{"formula": "AuAlGeSe4", "sg": "#82", "case": "cell parameters taken from AuAlSiSe4", "xc": "PBEsol", "C13 [GPa]": 39.14, "C33 [GPa]": 67.13, "C44 [GPa]": 28.44, "isotropic Poisson ratio (VRH)": 0.301, "longitudinal wave speed cL in a polycrystal [km/s]": 3.481, "shear sound speed (polycrystalline) [km/s]": 1.857}
{"formula": "GeSi2", "sg": "#164", "xc": "SevenNet-0 (machine-learned potential)", "V/N [Å³ per atom]": 21}
{"formula": "Co5Ni", "sg": "Cmmm", "case": "+1.6% uniaxial strain along [100]", "xc": "LDA", "average DOS within approximately ±0.2 eV of the Fermi level [states/eV per atom]": 1.187, "spin polarization near EF [%]": -70.97, "largest local spin magnetic moment μ_spin [μB]": 1.606}
{"formula": "rh-In2O3", "lab value": "In2O3 (Ia-3): electron mass 0.3 m_e (crystalline)", "xc": "GLLB-SC", "remark": "doubtful: the differences between the cells may be largely numerical noise or rounding", "electron effective mass m* [m_0]": 0.23}
{"formula": "chalcopyrite BeSiN2", "sg": "#122", "xc": "LDA", "remark": "doubtful: it includes the strain energy of another functional's geometry", "formation energy per atom [eV per atom]": -1.6}
{"formula": "CoPt5", "sg": "#123", "xc": "MACE-MPA-0 (machine-learned potential)", "shear modulus (VRH average) [GPa]": 72.16, "polycrystalline Young's modulus (Hill) [GPa]": 197.9, "C11 [GPa]": 401.1, "C12 [GPa]": 160.5, "C13 [GPa]": 216.2, "C33 [GPa]": 316.0}
{"formula": "IrPd", "sg": "#141", "case": "cell parameters taken from IrNi", "xc": "r2SCAN", "ΘD (elastic) [K]": 479.4}
{"formula": "Rb2KNbO4", "sg": "#121", "xc": "AM05", "V/N [Å³ per atom]": 24}